First-principles data

Within PBE+D3(BJ), a neutral Ti vacancy (site 1 of 2) in TaTi3Se8 in P-3m1 (36-atom cell) is found to have a mean outward displacement of first-shell atoms from the defect site of -0.089 angstrom and a maximum atomic displacement in the host lattice of 0.126 angstrom.
Within PBEsol, HfTiV2O8 in Cm is found to have a largest local magnetic moment (spin contribution) of 0.652 μB.
The (010) surface of Mo2C in Pbcn (9.1 Å film) was studied in PBE, where its electronic density of states near the Fermi level (within about 0.2 eV) equals 0.712 states/eV per atom.
Se_Te (site 4 of 5) in Zr3STe5 in #156 (substitution level 1/20) was studied in r2SCAN+rVV10, where its electronic density of states near the Fermi level (within about 0.4 eV) equals 0.241 states/eV per atom.
Within WC, a (10-10) slab of cinnabar-type HgTe (film 13.7 angstroms in thickness) is found to have an electron affinity (EA) of 3.75 eV. Experiment gives HgTe (F-43m) an electron affinity of 5.5 eV.
A two-dimensional structure of Bi2Sb2Se3Te3 in #8 (thickness 1 layer) was studied in HSE06@PBE, where its calculated VBM–CBM gap equals 1.18 eV.
Ag_Zn (next to 3 S and 1 Te) in Zn6S4TeSe in #146 (substitution level 1/12) was studied in PBEsol, where its substitution energy E_sub equals 1.85 eV.
orthorhombic MoGe2 was studied in PBEsol, where its formation energy per atom equals -0.26 eV per atom.